[DFT-HSE06] NaSmRhTaO6 (P21/m) (remark: 4f levels left out): calculated smallest valence-to-conduction band separation at the same k-point = 2.51 eV
[r2SCAN+rVV10] Be2GeSiP4 (I-4): formation energy from the elements = -0.39 eV per atom
[PET-MAD, anharmonic (SCPH), static frequency at 300 K, on a structure that the potential relaxed and DFT didn't] cubic perovskite barium zirconium oxide, temperature: 300: static frequency of the lowest Γ-point optical phonon at 300 K from SCPH with a machine-learned potential = 114 cm^-1
[DFT-r2SCAN] RaIn4S7 (Pc): formation energy from the elements = -1.04 eV per atom
[DFT-r2SCAN] aluminium diboride (AlB2) (Cmcm): Fermi velocity (RMS average) = 11.83 10⁵ m/s, Drude plasma frequency for E ∥ a = 5.70 eV, Drude plasma frequency for E ∥ b = 5.29 eV, plasma frequency along the c axis = 8.14 eV
[DFT-r2SCAN] CsPdTe (Pnma): calculated density = 5.50 g/cm^3, E_coh per atom = 3.17 eV per atom, D(EF) = 0.263 per eV per atom
[DFT-r2SCAN] Cu13Al3 (Amm2): principal plasma energy ratio ħω_p,mid/ħω_p,max = 0.92, flat-surface solar absorptance = 20 %, daylight transmittance at a film thickness of 10 nm = 46 %, plasmonic figure of merit −ε′/ε″ at 633 nm = 2.76, reflectivity R(λ = 633 nm) = 84 %, reflectance contrast between polarisations at 633 nm = 1 points
[DFT-HSE06] lutetium orthoaluminate (LuAlO3) (P63cm): calculated smallest valence-to-conduction band separation at the same k-point = 5.63 eV, bandgap calculated with spin–orbit coupling (SOC) = 5.61 eV